Computed values

At the r2SCAN meta-GGA level, a neutral missing nitrogen atom in rhombohedral Zr2InN (space group R-3m, #166) (N-rich) shows a defect formation energy of 4.31 eV.
According to r2SCAN+rVV10, a neutral missing gallium atom in monoclinic AgMgGaSe3 (space group Cm, #8) (Ga-rich) has a defect formation energy of 3.48 eV.
At the r2SCAN meta-GGA level, a neutral missing oxygen atom in monoclinic Ca2MgMoO6 (space group P21/c, #14) (O-rich) shows a defect formation energy of 5.14 eV.
According to r2SCAN meta-GGA, a neutral N vacancy in NaTaN2 (space group I-42d) (N-rich) has a defect formation energy of 4.11 eV.
At the r2SCAN+U level, a neutral missing oxygen atom in 1T-Li2NiO2 (O-rich) shows a defect formation energy of 6.08 eV.
According to r2SCAN+rVV10, a neutral missing selenium atom in monoclinic HfTeSe (space group P21/m, #11) (Se-rich) has a defect formation energy of 3.82 eV.
At the r2SCAN meta-GGA level, a neutral missing bismuth atom in monoclinic AgBiCl4 (space group C2/c, #15) (Bi-rich) shows a defect formation energy of 4.76 eV.
At the r2SCAN meta-GGA level, a neutral O vacancy in Ti3SnO8 (space group P2) (O-rich) shows a defect formation energy of 4.00 eV.
At the r2SCAN meta-GGA level, a neutral missing oxygen atom in monoclinic Ni2Co3O8 (space group C2/m, #12) (O-rich) shows a defect formation energy of 2.44 eV.
At the r2SCAN meta-GGA level, a neutral missing selenium atom in monoclinic Sc8As3Se4 (space group C2/m, #12) (Se-rich) shows a defect formation energy of 4.26 eV.
According to r2SCAN+rVV10, a neutral missing sulfur atom in monoclinic In3SbS6 (space group P21/m, #11) (S-rich) has a defect formation energy of 1.67 eV.
At the r2SCAN meta-GGA level, a neutral missing oxygen atom in tetragonal TiTaO4 (space group I41md, #109) (O-rich) shows a defect formation energy of 6.65 eV.
According to HSE06 hybrid DFT, a neutral O vacancy in LaBO3 (space group Pnma) (O-rich) has a defect formation energy of 6.22 eV.
At the HSE06+D3 level, a neutral missing sulfur atom in orthorhombic BiGaS3 (space group Ama2, #40) (S-rich) shows a defect formation energy of 2.21 eV.
According to r2SCAN+rVV10, a neutral missing iodine atom in orthorhombic CaInI3 (space group Cmcm, #63) (I-rich) has a defect formation energy of 3.11 eV.
At the r2SCAN+rVV10 level, a neutral Ge vacancy in LiBiGe3Te5 (space group R3m) (Ge-rich) shows a defect formation energy of 0.32 eV.
At the r2SCANh level, a neutral missing nitrogen atom in hexagonal Zr2SiN (space group P63/mmc, #194) (N-rich) shows a defect formation energy of 3.84 eV.
According to r2SCAN meta-GGA, a neutral missing nitrogen atom in monoclinic Zr8N7 (space group C2/m, #12) (N-rich) has a defect formation energy of 3.66 eV.
According to r2SCAN+rVV10, a neutral missing selenium atom in rhombohedral ScGeSe3 (space group R-3, #148) (Se-rich) has a defect formation energy of 2.23 eV.
At the r2SCAN+U level, a neutral Ni vacancy in Ni3TeO6 (space group R3) (Ni-rich) shows a defect formation energy of 4.46 eV.
According to r2SCAN meta-GGA, a neutral missing oxygen atom in monoclinic CaNb4O8 (space group Cm, #8) (O-rich) has a defect formation energy of 5.58 eV.
According to r2SCAN meta-GGA, a neutral O vacancy in ZnInAlO4 (space group Cmcm) (O-rich) has a defect formation energy of 5.20 eV.
At the r2SCAN meta-GGA level, a neutral missing nitrogen atom in tetragonal RbHf2N3 (space group I4/mmm, #139) (N-rich) shows a defect formation energy of 4.30 eV.
At the r2SCAN meta-GGA level, a neutral O vacancy in Cd2Ir2O7 (space group Fd-3m) (O-rich) shows a defect formation energy of 1.61 eV.
At the r2SCAN meta-GGA level, a neutral missing silicon atom in orthorhombic BaSiN2 (space group Cmce, #64) (Si-rich) shows a defect formation energy of 8.85 eV.
At the r2SCAN meta-GGA level, a neutral missing copper atom in monoclinic Cu2CdSnTe3S (space group Cm, #8) (Cu-rich) shows a defect formation energy of 0.25 eV.
At the r2SCAN meta-GGA level, a neutral missing oxygen atom in triclinic Sr4CoIr3O12 (space group P-1, #2) (O-rich) shows a defect formation energy of 2.92 eV.
According to r2SCAN+U, a neutral missing oxygen atom in monoclinic Mg3MnO4 (space group C2/m, #12) (O-rich) has a defect formation energy of 6.61 eV.
At the r2SCAN+U level, a neutral missing chromium atom in O3-sodium chromium oxide (Cr-rich) shows a defect formation energy of 6.45 eV.
At the r2SCAN+rVV10 level, a neutral missing antimony atom in trigonal SbTe2 (space group P-3m1, #164) (Sb-rich) shows a defect formation energy of 1.02 eV.
According to r2SCAN+rVV10, a neutral missing magnesium atom in monoclinic Mg2HgTe3 (space group Cc, #9) (Mg-rich) has a defect formation energy of 3.71 eV.
At the r2SCAN meta-GGA level, a neutral missing lithium atom in trigonal ordered LiBr0.5Cl0.5 (space group P3m1, #156) (Li-rich) shows a defect formation energy of 4.85 eV.